Calculated properties

Sr2HgIrO6 [R-3] by r2SCAN meta-GGA → ab-plane effective electron mass 1.1 m₀, effective electron mass in the c direction 1.0 m₀
Nd2MoO4(SeO3)2 [P-1] by r2SCAN meta-GGA → electron effective mass at 14° from the a axis 4.1 m₀, electron effective mass at 14° from the normal to the ac plane 8.4 m₀
CsKCuSb [Cmcm] by r²SCAN+rVV10 → effective electron mass in the c direction 0.22 m₀, me* along a 0.56 m₀, electron mass parallel to the b-axis 2.2 m₀
C24H18N6O2 [P-1] by r²SCAN+rVV10 → effective mass mn* for electrons 8° away from [110] 1.9 m₀, effective mass mn* for electrons 19° away from [1−10] 4.4 m₀
NaCa2TcN4 [Pmn2_1] by r2SCAN meta-GGA → electron mass parallel to the b-axis 1.9 m₀, effective electron mass in the c direction 2.1 m₀, me* along a 2.6 m₀
C3H9Al3NO14P3 [Cc] by r²SCAN+rVV10 → effective mass mn* for electrons 6° away from [101] 8.5 m₀, electron mass parallel to the b-axis 19 m₀, effective mass mn* for electrons 17° away from [10−1] 31 m₀
ScB12H12 [C2/c] by r2SCAN meta-GGA → electron mass parallel to the b-axis 1.4 m₀, me* along a 3.8 m₀
Cr2P3TeO12 [Cc] by r²SCAN+U → electron effective mass me* at 9° from the (001) normal 4.2 m₀, electron mass parallel to the b-axis 11 m₀, electron effective mass at 9° from the a axis 12 m₀